Computed values

Ca3PbH2 (Cmcm, No. 63) was studied in r2SCAN + SOC (remark: The undoped crystal's own electrons and holes change the coefficient by 10 μV/K or more up to 10¹⁸ per cm³ at 300 K, up to 10¹⁹ at 600 K and up to 10²⁰ at 900 K, and the second set's often at heavier doping and lower temperature too. Those values, of which some even have their sign reversed, hang on the gap, and on giving electrons and holes the same relaxation time. r2SCAN usually makes a gap too narrow. HSE06 gives these bands a gap of 0.26 eV), where its undoped Seebeck coefficient (300 K) equals -62 μV/K, its undoped Seebeck coefficient (600 K) equals -77 μV/K and its undoped Seebeck coefficient (900 K) equals -103 μV/K.
Within r2SCAN+rVV10, AlSiS (R-3m, No. 166) is found to have a highest mode slope of 5.4 cm-1/GPa, a highest mode Gruneisen parameter of 0.38, a least Gruneisen parameter of modes from 50 cm-1 of -0.5 and a bulk modulus of 37 GPa.
Cr3Pt (Pm-3n, No. 223) was studied in r2SCAN, where its mean on site force constant (Cr) equals 142 N/m and its mean on site force constant (Pt) equals 175 N/m.
Within r2SCAN+rVV10, Mn2Ga2S5 (P-3m1, No. 164) (at 300 K) is found to have a median speed (heat carriers along the best direction) of 2.2 km/s and a median lifetime (heat carriers along the best direction) of 8.2 ps.
Within r2SCAN, Y2ScN3 (Immm, No. 71) (remark: has imaginary modes; without LO-TO splitting) is found to have a highest zone-center phonon of 538 cm-1.
Ti2O(PO4)2 (C2/m, No. 12) (at 600 K) was studied in r2SCAN, where its lattice thermal conductivity equals 2.8 W/(m K), its isotopically pure lattice thermal conductivity equals 2.8 W/(m K), its lattice thermal conductivity in 100 nm grains equals 2.5 W/(m K), its lattice thermal diffusivity equals 0.90 mm²/s, its isochoric heat capacity equals 3.12 MJ/(m³ K) and its heat capacity weighted anharmonic linewidth percent of frequency equals 5.0.
Within r2SCAN+U + SOC, holes in La4NiO8 (Cmmm, No. 65) (remark: The undoped crystal's own electrons and holes change the coefficient by 10 μV/K or more up to 10¹⁹ per cm³ at 900 K, and the second set's often at heavier doping and lower temperature too. Those values hang on the gap, and on giving electrons and holes the same relaxation time. HSE06 gives these bands a gap of 2.18 eV) is found to have a Seebeck coefficient at 600 K (doping 1e+18 per cm³) of 790 μV/K, a Seebeck coefficient at 600 K (doping 1e+19 per cm³) of 594 μV/K, a Seebeck coefficient at 600 K (doping 1e+20 per cm³) of 395 μV/K and a Seebeck coefficient at 600 K (doping 1e+21 per cm³) of 195 μV/K.
Within r2SCAN+rVV10, CsAuPSeS2 (C2/m, No. 12) is found to have a mean phonon frequency (Cs) of 61 cm-1, a mean phonon frequency (Au) of 76 cm-1, a mean phonon frequency (P) of 393 cm-1, a mean phonon frequency (Se) of 121 cm-1 and a mean phonon frequency (S) of 267 cm-1.
CaAlSiN3 (P21) was studied in r2SCAN, where its rms displacement along one axis at 298 K (Ca) equals 0.079 Å, its rms displacement along one axis at 298 K (Al) equals 0.058 Å, its rms displacement along one axis at 298 K (Si) equals 0.054 Å and its rms displacement along one axis at 298 K (N) equals 0.068 Å.
Na2PdH2 (I4/mmm, No. 139) was studied in HSE06 + SOC, where its undoped carriers of each sign (300 K) equals 1.8e+20 per cm³, its undoped carriers of each sign (600 K) equals 2.1e+20 per cm³ and its undoped carriers of each sign (900 K) equals 2.5e+20 per cm³.
MnInCr2O6 (P1, No. 1) was studied in r2SCAN+U, where its rms displacement along one axis at 0 K (Mn) equals 0.037 Å, its rms displacement along one axis at 0 K (In) equals 0.032 Å, its rms displacement along one axis at 0 K (Cr) equals 0.035 Å and its rms displacement along one axis at 0 K (O) equals 0.052 Å.
Within r2SCAN, ZnBe2Se3 (Cc) (at 300 K) is found to have a frequency below which heat is carried in 100 nm grains (50%) of 74 cm-1 and a frequency below which heat is carried in 100 nm grains (90%) of 173 cm-1.